DFT results

| Formula | System | Theory | Remark | Result |
|---|---|---|---|---|
| HfAl2O5 with an amorphous structure | one H2O molecule, at one cell's lowest site, centred 2.26 Å from the nearest atom of the undisturbed glass, closest contact H to O 1.36 Å, at rest | r2SCAN+rVV10 | a learned potential made the glass; for the intact gas, which may also react with the glass | 7th highest harmonic normal-mode frequency of the gas species with the glass network fixed 530 cm^-1; 8th highest harmonic normal-mode frequency of the gas species with the glass network fixed 360 cm^-1; 9th highest harmonic normal-mode frequency of the gas species with the glass network fixed 310 cm^-1 |
| Mg and Ti co-doped wurtzite AlN (8.33% and 8.33% of cation sites, respectively) | (0001) film at -2% biaxial strain, one quasi-random Al40Mg4Ti4N48 cell, single domain | r2SCAN meta-GGA | not checked against measurements | piezoelectric coefficient e33 1.33 C m⁻²; piezoelectric coefficient e31 -0.69 C m⁻²; piezoelectric coefficient e15 -0.39 C m⁻²; effective e31 of a clamped film -1.11 C m⁻² |
| Si–O bond scission by water in the low-k SiOCH cluster model Si(CH3)2F–OSiH3 under aqueous conditions | 3 further explicit waters, in pure water, associative path | PBE0-D3(BJ)/SMD//B3LYP-D4 | this method missed its lab check; in ωB97M-V/SMD it lies below a neighboring minimum, so is no barrier from that side | ΔG(separated reactants → TS2) for Si–O bond cleavage with transfer of hydrogen at 25 °C 87.5 kJ/mol |
| m-HfO2 | strontium atom occupying a hafnium lattice site (Sr(Hf)), net spin 0 μB at charge 0 and 1 μB at charge -1, in a metastable form at charge -1 | HSE06 hybrid DFT | one charge is never the lowest (negative U); the carrier changes its orbital on the way; one vibration describes it poorly; the host also self-traps holes; from an extrapolated curve; such barriers missed their lab check, and real ones can be far lower | E_b,p (classical, CC diagram, q = -1 before capture) 0.66 eV; non-radiative hole-capture barrier by Marcus theory, starting from charge state -1 0.21 eV |